DFT-r2SCAN predicts that the Pd_{Al} defect (next to 8 Al and 4 Rh) in Al5Rh2 (space group P6_3/mmc, #194) (1 out of 20) has a lattice parameter a of 7.824 angstrom, a unit-cell edge length c of 7.969 angstrom, a mean distance between the dopant and its 12 nearest neighbours of 2.790 angstrom and a per-atom volume change ΔV/V0 of -0.085 %.